formula & symmetry & functional & result \\
\hline
ordered Ba₀.₅Ca₀.₅Zn & Pmc2₁, no. 26 & r2SCAN meta-GGA & abs(CQ) for Ca 2.97 MHz; highest zero-field quadrupole resonance frequency of the Ca nuclei 0.570 MHz \\
Cs₂TiSe₂S & P-1, no. 2 & r²SCAN+rVV10 & abs(CQ) for S 2.92 MHz; highest zero-field quadrupole resonance frequency of the S nuclei 1.67 MHz \\
Cu2HgI3Br & Cm & r²SCAN+rVV10 & abs(CQ) for Br 138 MHz; highest zero-field quadrupole resonance frequency of the Br nuclei 70.8 MHz \\
HfPd9Ga2 & P4/mmm & r2SCAN meta-GGA & abs(CQ) for Ga 1.04 MHz; highest zero-field quadrupole resonance frequency of the Ga nuclei 0.522 MHz \\